AlInPt<sub>2</sub>Mg<sub>4</sub>(11-20) (P-6m2, #187) (film thickness 11.2 Å) was studied in r2SCAN meta-GGA, where its E<sub>vac</sub> − E<sub>F</sub> equals 4.29 eV. Within r2SCAN meta-GGA, Sc<sub>3</sub>O(11-20) (P6<sub>3</sub>22, #182) (film thickness 13.9 Å) is found to have an E<sub>vac</sub> − E<sub>F</sub> of 2.99 eV.